According to DFT (PBE), the (110) surface plane of Ni2CoFe in Pmmm, #47 (6.0 Å thick film) (remark: doubtful: it includes the strain energy of another functional's geometry) has a surface energy σ of 1.9 J/m2.
According to PET-OMat-S+D3(BJ) (machine-learned potential), the (11-20) surface plane of HgCdSSe in R3m, #160 (4.2 Å thick film) has a surface energy σ of 0.3 J/m2.